AlCd2 in No. 189 (on the lattice of Ag2Al) was studied in rev-vdW-DF2 (remark: doubtful), where its mean density of states in a window of roughly ±0.2 eV centred on EF equals 0.445 states/eV per atom.